Computed values

At the HISS level, P on C's site next to a vacancy of C in 4H-SiC (P63mc) (on the hexagonal site of C and the quasi-cubic site of C, net spin 0 μB at charge +1 and 1 μB at charge 0) (remark: one charge is never the lowest (negative U); from an extrapolated curve; such barriers missed their lab check, and real ones can be far lower) shows a classical capture barrier from the configuration-coordinate curves (electron capture at charge +1) of 0.12 eV.

According to ωB97M-V//ωB97X-D3(BJ), the gas-phase dissociative ionization e⁻ + Fe(CO)3(thf) → Fe(CO)3 + THF⁺ + 2 e⁻ (thf: tetrahydrofuran) (remark: not checked against measurements) has a thermochemical threshold energy at 0 K of 10.23 eV.

According to r2SCAN ΔSCF on r2SCAN+rVV10 geometries, a C atom (in C2H6Al; bonded to 3 H and Al; one of 2 alike) of the adsorbed product of the step AlMe3 → AlMe2* + Me* on W(110)-(2×1) with 0.5 ML of O in threefold hollow sites (coverage 0.88 per nm²) (remark: its lab check passed, but had no case like this; the product may have lower forms) has a core-level C 1s binding energy (from the Fermi level, calibrated to one measured line) of 283.20 eV.

According to PBEsol on HSE06 geometries, Co replacing In in cubic diindium trioxide (charge -1, spin 3/2, on the In site with 6 O at a mean 2.19 Å, about C2 symmetry, nucleus: In with 6 O at 2.11 to 2.25 Å, 3.83 Å from the atom with the most spin, mean of 2 alike) (remark: rough, as it's sensitive to the k-mesh; the isotropic part lacks core polarization) has an isotropic ¹¹⁵In hyperfine coupling a of 12.9 MHz and an axial ¹¹⁵In hyperfine coupling b (A∥ = a + 2b) of 0.81 MHz.